DFT results

HfSi4C5 (space group P3m1) by PBEsol → enthalpy of formation -0.1 eV atom⁻¹
L12 Rh3Ti by PBE (remark: doubtful: it includes the strain energy of another functional's geometry) → enthalpy of formation -0.6 eV atom⁻¹
GeO2 (space group Fm-3m) by PBE → enthalpy of formation -0.9 eV atom⁻¹ [lab value: GeO2 (amorphous): formation enthalpy -128.4 kcal/mol (298 K)]
CrW3NbN5 (space group No. 156) by PET-OMat-S (machine-learned potential) → enthalpy of formation -0.5 eV atom⁻¹
Ba2In2O5 (space group Ima2) by PBEsol+D3(BJ) → enthalpy of formation -2.3 eV atom⁻¹
CuAg6Co5 (space group No. 156) by PBE → enthalpy of formation 0.3 eV atom⁻¹
In5Sn (space group R32) by PBE → enthalpy of formation 0.0 eV atom⁻¹
PtCoFe2 (space group No. 47) by MACE-MPA-0 (machine-learned potential) → enthalpy of formation -0.1 eV atom⁻¹
GeYGa3Te7 (space group P3m1) by LDA (remark: doubtful: it includes the strain energy of another functional's geometry) → enthalpy of formation -0.4 eV atom⁻¹
Mg6S2Se3Te (space group No. 156) by LDA → enthalpy of formation -1.2 eV atom⁻¹
LiSbS2 (space group P-3m1) by rSCAN (remark: doubtful: it includes the strain energy of another functional's geometry) → enthalpy of formation -0.7 eV atom⁻¹
Hf2FePt3 (space group R-3m) by r²SCAN (remark: doubtful: it includes the strain energy of another functional's geometry) → enthalpy of formation -0.8 eV atom⁻¹
Co4GeSi3 (space group No. 146) by r²SCAN → enthalpy of formation -0.4 eV atom⁻¹
CrIn2F4 (space group No. 139) by r2SCAN+rVV10 → enthalpy of formation -2.1 eV atom⁻¹
Ni3PdSi6 (space group No. 166) by PBE → enthalpy of formation -0.4 eV atom⁻¹
HgPbS2 (space group No. 160) by rev-vdW-DF2 → enthalpy of formation -0.3 eV atom⁻¹
Nb3TaS8 (space group No. 10) by SevenNet-l3i5 (machine-learned potential) → enthalpy of formation -0.9 eV atom⁻¹
Al2Ga2InP5 (space group No. 160) by PBEsol → enthalpy of formation -0.4 eV atom⁻¹
AgNa5F6 (space group No. 10) by PBE → enthalpy of formation -2.4 eV atom⁻¹
MnTbGe2 (space group No. 71) by PBE → enthalpy of formation -0.4 eV atom⁻¹
GaInAs2 (space group No. 156) by MACE-MPA-0 (machine-learned potential) → enthalpy of formation -0.3 eV atom⁻¹
Al3PAsSb (space group No. 8) by PBE+D3(BJ) → enthalpy of formation -0.3 eV atom⁻¹
Re2W2Se7Te (space group No. 6) by SevenNet-0 (machine-learned potential) (remark: doubtful: it includes the strain energy of another functional's geometry) → enthalpy of formation -0.4 eV atom⁻¹
Sn2AuAg5 (space group No. 25) by rSCAN (remark: doubtful: it includes the strain energy of another functional's geometry) → enthalpy of formation 0.0 eV atom⁻¹
Sc2InN3 (space group No. 71) by r²SCAN (remark: doubtful: it includes the strain energy of another functional's geometry) → enthalpy of formation -1.4 eV atom⁻¹
BiSbSe3 (space group No. 160) by PBEsol → enthalpy of formation 0.0 eV atom⁻¹
SnPdAgAu (space group No. 156) by PBEsol → enthalpy of formation 0.1 eV atom⁻¹
ZnHgTe2 (space group No. 186) by MACE-MPA-0+D3(BJ) (machine-learned potential) → enthalpy of formation -0.2 eV atom⁻¹
InSc4AlN6 (space group No. 12) by PET-OMAD-S (machine-learned potential) → enthalpy of formation -1.5 eV atom⁻¹
La3GdO4Cl4 (space group Pmm2) by PBE+U → enthalpy of formation -3.6 eV atom⁻¹
dicobalt germanide (space group No. 62) by PET-OMat-S (machine-learned potential) → enthalpy of formation -0.2 eV atom⁻¹
AuSn2Bi2 (space group C222) by PBEsol+D3(BJ) (remark: doubtful: it includes the strain energy of another functional's geometry) → enthalpy of formation 0.0 eV atom⁻¹